Calculated properties

[PBEsol] La₄B₂O₂N₃ (Cm, No. 8): DOS within ~0.4 eV of EF = 0.291 states/eV per atom, mixing energy relative to La₄B₂N₅ and La₄B₂O₅ in the C2/m structure = -28.93 meV per atom